Simulation summary

Within PET-MAD-S 1.6 (machine-learned potential), a V_Sc⁰ center (8-fold site) in Sc3Cu2Al (P4/mmm) (24-atom cell, chemical potentials of the pure elements) is found to have an E_form of 2.38 eV. La2YLuO4Te2 (Amm2) was studied in HSE, where its V/N equals 20.4 Å³/atom. An In_Ge center (site 1 of 4) in Ge3C2 (I-4m2) (8.33% In doping) was studied in GFN1-xTB (tight binding), where its near-Fermi-level density of states (DOS, window half-width ≈ 0.4 eV) equals 0.100 states/eV per atom. Within HSE06+D3, Hg3As2Cl2 (P-1) is found to have a unit cell dimension b of 5.974 angstrom, a length of lattice vector c of 8.368 angstrom, a ρ_calc of 6.580 g/cm3, an average distance from each atom to its closest neighbor of 2.446 angstrom and an average distance d_avg from As to the 3 nearest atoms of 2.500 angstrom.